Computed values

crystal & system & functional & remark & result \\
\hline
HCOOH on O/Mo(110) at an O precoverage of 6.2 atoms/nm² & simulation cell of 1.12 nm² in the surface plane & r2SCAN+rVV10//rev-vdW-DF2 & the same calculation in rev-vdW-DF2 missed its lab check on clean surfaces; the layer rearranges into a higher form than its reference, and a lower one may exist & energy of adsorption (negative = exothermic) -1.44 eV; shift in adsorption energy vs. the clean surface (positive if weaker) 0.49 eV \\
Al(dmap)Cl2 adsorbed on Al-terminated θ-CuAl2(001) & dmap: 1-dimethylamino-2-propoxide & rev-vdW-DF2 & this method missed its lab check & energy of adsorption (negative = exothermic) -1.85 eV; formation energy (against Al(s), CH4(g), H2O(g), NH3(g), HCl(g) and H2(g)) -1.35 eV \\
Ru(Me-amd)2(CO)2 adsorbed on Ru(10-15) & Me-amd: N,N'-dimethylacetamidinate & RPBE//rev-vdW-DF2 & the same calculation in rev-vdW-DF2 missed its lab check; some starts fell apart, so it may be short-lived & energy of adsorption (negative = exothermic) -1.88 eV; formation energy with Ru(s), CH$_{4}$(g), NH$_{3}$(g), H$_{2}$O(g) and H$_{2}$(g) as reference species 13.36 eV \\
HF adsorbed on α-quartz SiO2(10-10) with 7.6 vicinal silanols per nm² & coverage 0.76 per nm², intact & HSE06-D3//r2SCAN+rVV10 & the same calculation in r2SCAN+rVV10 missed its lab check & adsorption energy, defined as E(adsorbate/surface) − E(surface) − E(free adsorbate) -0.62 eV \\
EtSH adsorbed on GaN(0001), with OH on three in four of the top Ga atoms and H2O on the rest & undissociated, 0.95 molecules/nm² & r2SCAN+rVV10 & not checked against measurements; the slab has an unscreened polarization field; the surface is metastable, as it has a lower form & adsorption energy, defined as E(adsorbate/surface) − E(surface) − E(free adsorbate) -0.53 eV \\
H$_{2}$S/a-HfO$_{2}$, clean amorphous surface & undissociated, 0.84 molecules/nm² & ωB97M-V//r2SCAN+rVV10 & not checked against measurements; one small patch, and a learned potential made the glass; at best metastable, as a reacted form is lower in r2SCAN+rVV10 & adsorption energy, defined as E(adsorbate/surface) − E(surface) − E(free adsorbate) -1.03 eV \\
ZrCp(NMe2)3 adsorbed on fluorinated wurtzite ZnO(10-10), with 11.9 F per nm² & coverage 0.50 per nm², intact & ωB97M-V//r2SCAN+rVV10 & not checked against measurements; the surface is metastable, as it has a lower form; a bond of the surface opens & adsorption energy, defined as E(adsorbate/surface) − E(surface) − E(free adsorbate) -2.78 eV \\
iPrOH adsorbed on Co(0001), with a full layer of H in fcc hollows & coverage 1.19 per nm², intact & rev-vdW-DF2 & not checked against measurements & adsorption energy, defined as E(adsorbate/surface) − E(surface) − E(free adsorbate) -0.33 eV \\
CH$_{2}$F$_{2}$ on the bare p(2×2)-reconstructed Si(100) surface with buckled dimers & undissociated, 0.85 molecules/nm² & ωB97M-V//r2SCAN+rVV10 & the same calculation in r2SCAN+rVV10 missed its lab check & adsorption energy, defined as E(adsorbate/surface) − E(surface) − E(free adsorbate) -0.40 eV \\
Nb(NtBu)(NEt2)3 adsorbed on hydroxylated α-Al2O3(0001), with 15.3 bridging OH per nm² & undissociated, 0.73 molecules/nm² & RPBE-D3//r2SCAN+rVV10 & not checked against measurements & adsorption energy, defined as E(adsorbate/surface) − E(surface) − E(free adsorbate) -1.29 eV \\
chlorine adatom on the silicon-terminated CoSi$_{2}$(111) surface & - & RPBE//rev-vdW-DF2 & the same calculation in rev-vdW-DF2 missed its lab check & energy of adsorption (negative = exothermic) -2.75 eV; ΔE$_{f}$ [HCl(g)/H$_{2}$(g) reference] -0.55 eV \\
bare m-ZrO$_{2}$(001) with adsorbed TiCl$_{4}$ & undissociated, 0.93 molecules/nm² & rev-vdW-DF2//r2SCAN+rVV10 & not checked against measurements; the surface is metastable, as it has a lower form; at best metastable, as a reacted form is lower in r2SCAN+rVV10 & adsorption energy, defined as E(adsorbate/surface) − E(surface) − E(free adsorbate) -2.48 eV \\
TMIn adsorbed on the clean Cu(111) surface & undissociated, 1.14 molecules/nm² & rev-vdW-DF2 & the same calculation in r2SCAN+rVV10 missed its lab check; at best metastable, as a reacted form is lower in r2SCAN+rVV10 & adsorption energy, defined as E(adsorbate/surface) − E(surface) − E(free adsorbate) -0.83 eV \\
H$_{2}$ on hydroxylated anatase TiO$_{2}$(001) with 4.7 terminal OH per nm² & undissociated, 0.78 molecules/nm² & ωB97M-V//r2SCAN+rVV10 & not checked against measurements; the real surface's reconstruction is left out & adsorption energy, defined as E(adsorbate/surface) − E(surface) − E(free adsorbate) -0.09 eV \\
TiI3 adsorbed on the Si-terminated TiSi(210) surface (b < c < a) & - & r2SCAN+rVV10//rev-vdW-DF2 & the same calculation in rev-vdW-DF2 missed its lab check & energy of adsorption (negative = exothermic) -3.67 eV; formation energy referenced to solid Ti and gas-phase HI and H$_{2}$ -6.49 eV \\
C$_{2}$H$_{4}$ on non-crystalline Si$_{3}$N$_{4}$ with surface densities of 4.3 NH$_{2}$ and 4.3 NH per nm² & undissociated, 0.86 molecules/nm² & HSE06-D3//r2SCAN+rVV10 & not checked against measurements; one small patch, and a learned potential made the glass; the surface is metastable, as it has a lower form; at best metastable, as a reacted form is lower in r2SCAN+rVV10 & adsorption energy, defined as E(adsorbate/surface) − E(surface) − E(free adsorbate) -0.38 eV \\
WBr4 on Si-terminated tetragonal WSi2(112) & - & RPBE//rev-vdW-DF2 & the same calculation in rev-vdW-DF2 missed its lab check; the surface itself rearranges & energy of adsorption (negative = exothermic) -1.50 eV; formation energy referenced to solid W and gas-phase HBr and H$_{2}$ -1.81 eV \\
hexafluoroacetylacetone (enol) adsorbed on bare Ge(100), with buckled dimers (p(2×2)) & undissociated, 0.78 molecules/nm² & rev-vdW-DF2//r2SCAN+rVV10 & the same calculation in r2SCAN+rVV10 missed its lab check & adsorption energy, defined as E(adsorbate/surface) − E(surface) − E(free adsorbate) -1.43 eV \\
AlH2(Me-amd) adsorbed on Al-terminated RuAl(100) & Me-amd: N,N'-dimethylacetamidinate & RPBE//rev-vdW-DF2 & the same calculation in rev-vdW-DF2 missed its lab check & energy of adsorption (negative = exothermic) -1.32 eV; formation energy relative to Al(s), CH$_{4}$(g), NH$_{3}$(g) and H$_{2}$(g) 3.66 eV \\
CO on clean Ir(111) & undissociated, 0.98 molecules/nm² & r2SCAN+rVV10 & this method missed its lab check & adsorption energy, defined as E(adsorbate/surface) − E(surface) − E(free adsorbate) -2.30 eV \\
CH$_{2}$CCH$_{2}$(ads) on RhAl(110) with Al/Rh termination & - & RPBE//rev-vdW-DF2 & the same calculation in rev-vdW-DF2 missed its lab check & energy of adsorption (negative = exothermic) -0.65 eV; ΔE$_{f}$ [CH$_{4}$(g)/H$_{2}$(g) reference] 4.19 eV \\
MeOH adsorbate on a clean TiN(100) surface & undissociated, 0.86 molecules/nm² & vdW-DF2 & the same calculation in r2SCAN+rVV10 missed its lab check; the program warned about an electronic state & adsorption energy, defined as E(adsorbate/surface) − E(surface) − E(free adsorbate) -0.69 eV \\
hexafluorobutadiene adsorbed on a free monolayer of h-BN & undissociated, 0.74 molecules/nm² & RPBE-D3//r2SCAN+rVV10 & not checked against measurements & adsorption energy, defined as E(adsorbate/surface) − E(surface) − E(free adsorbate) -0.28 eV \\
RuCpEt(CO)2 adsorbed on bare θ-TaN(0001), ending in Ta & undissociated, 1.12 molecules/nm² & rev-vdW-DF2 & the same calculation in r2SCAN+rVV10 missed its lab check; the surface is metastable, as it has a lower form; at best metastable, as a reacted form is lower in r2SCAN+rVV10 & adsorption energy, defined as E(adsorbate/surface) − E(surface) − E(free adsorbate) -5.72 eV \\
SiF$_{3}$CH$_{3}$(ads) on NiSi(111) with Ni/Si termination & - & rev-vdW-DF2 & this method missed its lab check & energy of adsorption (negative = exothermic) -0.31 eV; energy of formation from CH$_{4}$(g), SiH$_{4}$(g), HF(g) and H$_{2}$(g) -4.17 eV \\
atomic I adsorbed on Si-terminated tetragonal MoSi2(112) precovered with 16.9 Si per nm² & 1.24 nm² cell & RPBE//rev-vdW-DF2 & the same calculation in rev-vdW-DF2 missed its lab check on clean surfaces; the surface itself rearranges; the layer rearranges into a lower form than its reference; the layer has a lower arrangement that the search missed & energy of adsorption (negative = exothermic) -2.27 eV; shift in adsorption energy vs. the clean surface (positive if weaker) 0.05 eV \\
RhH(PF$_{3}$)$_{4}$/Rh(111) & - & optB88-vdW//rev-vdW-DF2 & the same calculation in rev-vdW-DF2 missed its lab check; an adsorbed state has a lower form, perhaps behind a barrier & energy of adsorption (negative = exothermic) -1.32 eV; formation energy relative to Rh(s), HF(g), PH$_{3}$(g) and H$_{2}$(g) -9.32 eV \\
AlHI$_{2}$(ads) on NiAl(110) with Al/Ni termination & - & optB88-vdW//rev-vdW-DF2 & the same calculation in rev-vdW-DF2 missed its lab check & energy of adsorption (negative = exothermic) -2.12 eV; formation energy referenced to solid Al and gas-phase HI and H$_{2}$ -3.75 eV \\
H$_{2}$O on clean Ta(110) & undissociated, 0.81 molecules/nm² & r2SCAN+rVV10 & this method missed its lab check; at best metastable, as a reacted form is lower in r2SCAN+rVV10 & adsorption energy, defined as E(adsorbate/surface) − E(surface) − E(free adsorbate) -0.88 eV \\
SF$_{4}$/monolayer MoS$_{2}$, freestanding & undissociated, 0.72 molecules/nm² & r2SCAN+rVV10 & not checked against measurements & adsorption energy, defined as E(adsorbate/surface) − E(surface) − E(free adsorbate) -0.28 eV \\
TiF$_{3}$(ads) on Al$_{3}$Ti(110) with Al termination & - & optB88-vdW//rev-vdW-DF2 & the same calculation in rev-vdW-DF2 missed its lab check & energy of adsorption (negative = exothermic) -2.55 eV; formation energy referenced to solid Ti and gas-phase HF and H$_{2}$ -6.01 eV \\